mBEEF run on GaZn2CaSi(100) surface (I-4m2), film thickness 6.0 Å (remark: doubtful) finished: density of states within about 0.2 eV of the Fermi level = 0.384 states/eV per atom